| Formula | Space group | Theory | Mobility of electrons at 300 K by AMSET [cm²/(V s)] | Peak power factor with electrons at 300 K by AMSET [μW/(cm K²)] | Seebeck coefficient with 10¹⁹ electrons per cm³ at 300 K by AMSET [μV/K] | Peak figure of merit with electrons at 300 K for an assumed lattice | Mobility of electrons at 300 K by AMSET along the second-best axis [cm²/(V s)] | Rate at which polar phonons scatter electrons in the pure crystal at 300 K [per ps] |
|---|---|---|---|---|---|---|---|---|
| orthorhombic ThBa3Se7 | No. 44 | AMSET without the carriers' screening of phonons (r²SCAN's bands fitted to HSE06's, with spin-orbit coupling) | 22 | 5.4 | -322 | 0.15 | 9 | 188.5 |